Task: estimate the r2SCAN+U result for Co3Fe2F15 (P1).
Answer: volume 14 Å³/atom